First-principles data

| compound | system | method | Ir-P distance [Å] |
|---|---|---|---|
| gaseous Ir(PF3) | name: (trifluorophosphine)iridium | ωB97X-D3(BJ) | 2.052 |